First-principles data

According to r2SCAN meta-GGA, NiRh$_{5}$Ga$_{6}$ in C2/m has an ω$_{p}$ of 4.67 eV, a √⟨v_F²⟩ of 6.20 ×10⁵ m/s, a product of electrical resistivity ρ and carrier mean free path λ of 15.7 ×10⁻¹⁶ Ω m², a lowest plasma frequency ω$_{p}$ of 4.10 eV, an ω$_{p}$,max of 5.41 eV and a ρλ along the most favorable axis of 11.6 ×10⁻¹⁶ Ω m².
According to r2SCAN meta-GGA, YSc$_{2}$Ru$_{2}$ in P4/mbm has an ω$_{p}$ of 3.42 eV, a √⟨v_F²⟩ of 4.48 ×10⁵ m/s, a product of electrical resistivity ρ and carrier mean free path λ of 19.5 ×10⁻¹⁶ Ω m², a lowest plasma frequency ω$_{p}$ of 3.11 eV, an ω$_{p}$,max of 3.98 eV and a ρλ along the most favorable axis of 15.0 ×10⁻¹⁶ Ω m².
At the r2SCAN meta-GGA level, Pt$_{12}$AuIn$_{3}$ in P4/mmm shows an ω$_{p}$ of 4.12 eV, a √⟨v_F²⟩ of 3.17 ×10⁵ m/s, a product of electrical resistivity ρ and carrier mean free path λ of 10.3 ×10⁻¹⁶ Ω m², a lowest plasma frequency ω$_{p}$ of 3.40 eV, an ω$_{p}$,max of 4.43 eV and a ρλ along the most favorable axis of 9.01 ×10⁻¹⁶ Ω m².
At the r2SCAN meta-GGA level, Y$_{2}$Rh$_{3}$Ge$_{5}$ in Ibam shows an ω$_{p}$ of 2.68 eV, a √⟨v_F²⟩ of 3.28 ×10⁵ m/s, a product of electrical resistivity ρ and carrier mean free path λ of 25.1 ×10⁻¹⁶ Ω m², a lowest plasma frequency ω$_{p}$ of 2.38 eV, an ω$_{p}$,max of 2.90 eV and a ρλ along the most favorable axis of 22.0 ×10⁻¹⁶ Ω m².